monoclinic Pb₂P₂S₇ (space group C2, monoclinic) (uniaxially strained by +1% along [001]) was studied in DFT (PBEsol) (remark: doubtful), where its CBM effective mass equals 1.03 m_e.